Calculated properties

Compound	Space group	System	Method	Remark	Result
trigonal Pt2CuAl6	P-3m1	Ge incorporated on the Al sublattice (Ge_{Al}) (next to 6 Al and 4 Pt), 16.7% Ge substitution	PBEsol	-	D(E) averaged from about 0.4 eV below to about 0.4 eV above EF 0.322 states/eV per atom
cubic Pt3In7	Im-3m	-	PBEsol	doubtful	D(E) averaged from about 0.4 eV below to about 0.4 eV above EF 0.240 states/eV per atom
γ-TiCu	P4/nmm	-	PBEsol	-	D(E) averaged from about 0.4 eV below to about 0.4 eV above EF 0.618 states/eV per atom
rhombohedral InGaP2	R-3m	-	PBE	-	D(E) averaged from about 0.4 eV below to about 0.4 eV above EF 0.466 states/eV per atom
trigonal Ge6SiC	P3m1	B incorporated on the Ge sublattice (B_{Ge}) (site 3 of 6), 1/24 substitution	PBEsol	-	D(E) averaged from about 0.4 eV below to about 0.4 eV above EF 0.119 states/eV per atom
body-centered cubic molybdenum	-	substitutional In dopant (In_{Mo}), 1/32 substitution	PBEsol	-	D(E) averaged from about 0.4 eV below to about 0.4 eV above EF 0.607 states/eV per atom
Heusler TiFe2Sn	Fm-3m	-	PBEsol	-	D(E) averaged from about 0.4 eV below to about 0.4 eV above EF 0.425 states/eV per atom
FeCoPtNi	Pmmm	Zn substituting for Co, 12.5% Zn	PBEsol	-	D(E) averaged from about 0.4 eV below to about 0.4 eV above EF 0.822 states/eV per atom; spin polarisation near the Fermi level -41.87 %; net spin magnetization integrated over the cell 42.4 μB; highest spin magnetic moment among all atomic sites 2.857 μB
WRu3O8	R-3	-	TPSS	-	D(E) averaged from about 0.4 eV below to about 0.4 eV above EF 0.605 states/eV per atom
orthorhombic Cu3SbSe4	Fmm2	-	PBEsol	-	D(E) averaged from about 0.4 eV below to about 0.4 eV above EF 0.381 states/eV per atom
trigonal Si3C	P3m1	neutral interstitial H (H_{i}), 36 atoms/cell	LDA	-	D(E) averaged from about 0.4 eV below to about 0.4 eV above EF 0.192 states/eV per atom
rhombohedral HfZr3CN3	R3m	-	r²SCAN	-	D(E) averaged from about 0.4 eV below to about 0.4 eV above EF 0.260 states/eV per atom
WMoRu6	P-6m2	neutral Ru vacancy (site 2 of 2), 24-atom cell	WC	-	D(E) averaged from about 0.4 eV below to about 0.4 eV above EF 0.975 states/eV per atom
Y6Fe3Cu	P-3	-	PBEsol	doubtful	D(E) averaged from about 0.4 eV below to about 0.4 eV above EF 1.122 states/eV per atom; spin polarisation near the Fermi level -29.72 %
h-zirconium ruthenium phosphide	-	As incorporated on the P sublattice (As_{P}) (next to 3 Ru and 6 Zr), 11.1% As substitution	LDA	-	D(E) averaged from about 0.4 eV below to about 0.4 eV above EF 0.530 states/eV per atom
Ta2CrV2N5	P3m1	C substituting for N (site 4 of 5), 6.67% C	PBEsol	-	D(E) averaged from about 0.4 eV below to about 0.4 eV above EF 0.354 states/eV per atom
orthorhombic Nb2WMoS8	Pmm2	neutral Mo-on-S antisite defect (Mo_{S}) (site 4 of 4), 24 atoms/cell	rev-vdW-DF2	-	D(E) averaged from about 0.4 eV below to about 0.4 eV above EF 0.451 states/eV per atom
rhombohedral CuGaGe2O6	R3	Al incorporated on the Ge sublattice (Al_{Ge}) (site 1 of 2), 1/8 substitution	LDA	-	D(E) averaged from about 0.4 eV below to about 0.4 eV above EF 0.178 states/eV per atom
face-centered cubic platinum	-	neutral single vacancy (V_{Pt}), 27 atoms/cell	PBE	-	D(E) averaged from about 0.4 eV below to about 0.4 eV above EF 1.499 states/eV per atom
tetragonal IrCo2NiAl4	P4/mmm	Fe incorporated on the Ni sublattice (Fe_{Ni}), 1/4 substitution	LDA	-	D(E) averaged from about 0.4 eV below to about 0.4 eV above EF 0.460 states/eV per atom; highest spin magnetic moment among all atomic sites 0.002 μB
monoclinic VMo3Te2S6	Pm	-	vdW-DF-cx	-	D(E) averaged from about 0.4 eV below to about 0.4 eV above EF 0.396 states/eV per atom
HfTiS2Se2	-	Bi substituting for Hf in a sheet, 16.7% Bi	PBE	-	D(E) averaged from about 0.4 eV below to about 0.4 eV above EF 0.148 states/eV per atom
Nb2Si3C5	Imm2	B substituting for C (site 3 of 3), 4% B	r2SCAN+D3(BJ)-ATM	doubtful: the cells may differ in a second way, such as a distortion that only some of them made, so their differences needn't come from the stated change	D(E) averaged from about 0.4 eV below to about 0.4 eV above EF 0.349 states/eV per atom
K	Im-3m	Rb substituting for K, 1 in 32	PBE	-	D(E) averaged from about 0.4 eV below to about 0.4 eV above EF 0.789 states/eV per atom
cubic Cr3Ga	Pm-3n	-	rSCAN	-	D(E) averaged from about 0.4 eV below to about 0.4 eV above EF 0.638 states/eV per atom
hexagonal CoVTe4	P-6m2	-	rev-vdW-DF2	-	D(E) averaged from about 0.4 eV below to about 0.4 eV above EF 0.712 states/eV per atom; spin polarisation near the Fermi level -13.23 %; highest spin magnetic moment among all atomic sites 0.755 μB
cubic B4P3N	Pm-3m	-	r²SCAN	-	D(E) averaged from about 0.4 eV below to about 0.4 eV above EF 0.277 states/eV per atom
tetragonal Zr2CN	P4/mmm	-	r2SCAN+SOC	-	D(E) averaged from about 0.4 eV below to about 0.4 eV above EF 0.228 states/eV per atom
Mo2CuAl5	P4/mmm	-	PW91+SOC	-	D(E) averaged from about 0.4 eV below to about 0.4 eV above EF 0.182 states/eV per atom
orthorhombic Ge2SiC	Pmn2_1	neutral C monovacancy (V_{C}), 32 atoms/cell	PBEsol	-	D(E) averaged from about 0.4 eV below to about 0.4 eV above EF 0.292 states/eV per atom
monoclinic NbW3S4Se4	Pm	neutral S-on-Se antisite defect (S_{Se}) (site 1 of 4), 24 atoms/cell	TPSS	doubtful	D(E) averaged from about 0.4 eV below to about 0.4 eV above EF 0.248 states/eV per atom
monoclinic Al3In3S7	Pm	-	optB88-vdW	-	D(E) averaged from about 0.4 eV below to about 0.4 eV above EF 0.141 states/eV per atom